At the DFT-HSE06 level, a regular C-C bond site near the 4H-SiC/SiO₂ interface (polar (0001)/(000-1) faces, model 4) (1.1 Å into the 4H-SiC from interface 1, the Si face, (0001), of 4H-SiC against SiO2, at a site bonded to 1 C + 3 Si) (remark: one site in one model; one charge is only metastable; the defect moves or rebonds away from this site; this method missed its lab check) shows a transition level above valence band of 4H-SiC (+1/0) of -0.89 eV, a transition level below conduction band of 4H-SiC (+1/0) of 4.02 eV, a transition level above valence band of amorphous SiO2 (+1/0) of 1.63 eV and a transition level below conduction band of amorphous SiO2 (+1/0) of 5.84 eV.